Computed values

| Formula | Symmetry | System | Method | Remark | Arrhenius activation energy at 300 °C of the net-transport (not tracer) diffusivity of Si (in the basal plane) [eV] | Log10 of the net-transport (not tracer) diffusivity of Si in cm²/s at 100 °C (in the basal plane) | Log10 of the net-transport (not tracer) diffusivity of Si in cm²/s at 300 °C (in the basal plane) | Log10 of the net-transport (not tracer) diffusivity of Si in cm²/s at 400 °C (in the basal plane) |
|---|---|---|---|---|---|---|---|---|
| MoSi2 | I4/mmm | stoichiometric crystal | PBEsol + transition-state theory with r²SCAN vibrations | the same calculation in r2SCAN missed its lab check on diffusion in compounds; may not be converged with the cell's size; a lower path may exist | 2.95 | -40.7 | -26.9 | -23.0 |